According to HSE06@PBE, a two-dimensional (2D) nanosheet of SnGeS3 (both in-plane lattice constants changed by +2%) has an electron affinity of 3.5 eV.